Calculated properties

HSE06 predicts that an O vacancy with added 2 H near the interface of amorphous SiO2 on amorphous InGaZnO4 (model 2) (0.4 Å into the amorphous SiO2 from interface 1) (remark: one site in one model; includes a wider rearrangement of the stack; not checked against measurements) has a binding energy of 2 H atoms relative to separate interstitials 5.0 Å into amorphous SiO2 (positive if bound), Fermi level at the amorphous InGaZnO4 conduction-band edge of 1.27 eV.